Simulation summary

Formula, Space group, Method, Average electron effective mass [m_0], lab value
Mg5ZnN4, Pmmn, DFT-r2SCAN, 0.19, -
orthorhombic CsNd2Ag3Te5, Cmcm, r2SCAN+rVV10, 0.52, -
trigonal Sr3Mg2Cu2Sb4, P-3m1, r2SCAN+rVV10, 0.49, -
orthorhombic MgMnHfS4, Imma, DFT-r2SCAN, 0.58, -
rhombohedral Cs3Rb3MgCl8, R-3m, r2SCAN+rVV10, 0.56, -
monoclinic Ca3Co3(AsO4)4, P21/c, r2SCAN+U, 3.80, -
tetragonal BaCa2Ti2H14, I4/mmm, DFT-r2SCAN, 1.20, -
RbNdTe2, R-3m, r2SCAN+rVV10, 0.49, -
tetragonal Fr2MnCl4, I4/mmm, r2SCAN+U+rVV10, 0.39, -
tetragonal BaPbCd2F8, I-4m2, DFT-r2SCAN, 2.60, -
Ba2Ga2O5, Imma, DFT-r2SCAN, 0.25, -
orthorhombic C4H6N4O2, Cmcm, r2SCAN+rVV10, 2.00, -
Na2BeSnAs2, P3m1, DFT-r2SCAN, 0.43, -
huntite-type lanthanum scandium borate, -, DFT-r2SCAN, 5.90, -
tetragonal NaCmNb4O12, I4/mmm, DFT-r2SCAN, 0.48, -
rhombohedral NH4(HF)3F, R3c, r2SCAN+rVV10, 0.59, -
orthorhombic CeMgN2, Pnma, DFT-r2SCAN, 11.00, -
monoclinic yttrium(III) selenide, C2/m, r2SCAN+rVV10, 0.41, -
monoclinic ZnGeAsP, Cc, DFT-r2SCAN, 0.23, -
rhombohedral Ca2CdNpO6, R3, DFT-r2SCAN, 5.10, -
Tl2SeO3, C2/m, r2SCAN+rVV10, 0.60, -
Ag2Hf(BO3)2, C2/m, DFT-r2SCAN, 0.44, -
orthorhombic PdCrO4, Cmmm, DFT-r2SCAN, 0.92, -
C6H8N12Zn, P-1, r2SCAN+rVV10, 6.70, -
orthorhombic mercury sulfide, Fddd, r2SCAN+rVV10, 0.18, "HgS (sphalerite, F-43m): electron mass = 0.045 m_e"
triclinic Cs2H3AsSeO8, P-1, DFT-r2SCAN, 0.60, -
cubic Fr3CrH6, Fm-3m, DFT-r2SCAN, 0.51, -
monoclinic Tl3Er2ScTe6, C2/m, r2SCAN+rVV10, 0.72, -
monoclinic cesium dimolybdate, C2/m, r2SCAN+rVV10, 4.60, -
KEuHgSb, F-43m, r2SCAN+rVV10, 0.20, -
CsNa2MnO4, I-42m, r2SCAN+U, 17.00, -
Ba2ZrH8, Pnma, DFT-r2SCAN, 2.50, -